| crystal | theory | remark | single-path hopping rate in the most favorable direction at 25 °C [s⁻¹] | single-path hopping rate in the most favorable direction at 100 °C [s⁻¹] | single-path hopping rate in the most favorable direction at 250 °C [s⁻¹] | single-path hopping rate in the most favorable direction at 400 °C [s⁻¹] |
|---|---|---|---|---|---|---|
| a single Co adatom on Fe(100) | transition-state theory on r²SCAN+rVV10 with RPBE's prefactor | this method missed its lab check on barriers | 7.7e-07 | 0.0045 | 89 | 21000 |